Calculated properties

According to r²SCAN+rVV10, the reaction HfCl4 → HfCl3* + Cl* at a full inhibitor layer of iodoethane (bound by EtI → C2H5* + I*; 2.7 per nm²), less one molecule per cell, on bare Cu(111) surface (surface cell area 1.48 nm²) has a Bader charge on the reacting Cu atom in the transition state of 0.12 e, a Bader charge on the reacting Hf atom in the transition state of 2.19 e and a Bader charge on the reacting Cl atom in the transition state of -0.59 e. At the r²SCAN+rVV10 level, the reaction Ru(EtCp)2 → C14H17Ru* + H* (by C-H scission, and then H2O leaves to the gas; Ru(EtCp)2 = bis(ethylcyclopentadienyl)ruthenium) at a full inhibitor layer of bis(dimethylamino)dimethylsilane (bound by SiMe2(NMe2)2 + H* → SiC4H12N* + C2H7N; 1.4 per nm²) on Cu<sub>2</sub>O(100) with a bridging OH density of 5.6 nm⁻², as a model of the native oxide on Cu (surface cell area 1.43 nm²) shows a Bader charge on the reacting Cu atom in the transition state of 0.54 e, a Bader charge on the reacting O atom in the transition state of -1.17 e, a Bader charge on the reacting C atom in the transition state of -0.43 e and a Bader charge on the reacting H atom in the transition state of 0.43 e.